Computed values

Ba4AlInSn2P2 in Pm
functional: r²SCAN
remark: doubtful: it includes the strain energy of another functional's geometry
formation energy: -0.9 eV per atom

Li2CdSTe in P3m1
functional: RPA@r2SCAN
remark: doubtful: it includes the strain energy of another functional's geometry
formation energy: -1.1 eV per atom

Ta4Au in Fmmm
functional: PET-OMat-S (machine-learned potential)
formation energy: -0.1 eV per atom

Y2Zn2Cd in P4/mbm
functional: vdW-DF-cx
remark: doubtful: it includes the strain energy of another functional's geometry
formation energy: -0.4 eV per atom

ZrCoSi3 in Cmmm
functional: r2SCAN+rVV10
remark: doubtful: it includes the strain energy of another functional's geometry
formation energy: -0.6 eV per atom

Rb2Sc2Bi2S in I4/mmm
functional: HSE
remark: doubtful: it includes the strain energy of another functional's geometry
formation energy: -1.1 eV per atom

MgHg3Se4 in R3m
functional: GGA-PBEsol
formation energy: -0.4 eV per atom

LaMnAl6 in P4/mmm
functional: HSE
remark: doubtful
formation energy: -0.2 eV per atom

VSn2S5Se in P3m1
functional: r2SCAN+rVV10
formation energy: -0.7 eV per atom

PdCu4Sn in F-43m
functional: LDA
remark: doubtful: it includes the strain energy of another functional's geometry
formation energy: -0.1 eV per atom

CaScPb6 in P4/mmm
functional: LDA
remark: doubtful: it includes the strain energy of another functional's geometry
formation energy: -0.3 eV per atom

Ag2HgSnS2Te2 in Aem2
functional: WC
remark: doubtful: it includes the strain energy of another functional's geometry
formation energy: -0.1 eV per atom

TiAgSi2 in P4/nmm
functional: PET-OMat-S (machine-learned potential)
formation energy: -0.2 eV per atom

Bi3AsS2Te4 in R3m
functional: PBEsol+D3(BJ)
remark: doubtful: it includes the strain energy of another functional's geometry
formation energy: -0.2 eV per atom

CaInVF6 in P312
functional: r²SCAN
formation energy: -3.2 eV per atom

C10H12Cl2AuN4O2 in P-1
functional: GAM
remark: doubtful: it includes the strain energy of another functional's geometry
formation energy: -0.2 eV per atom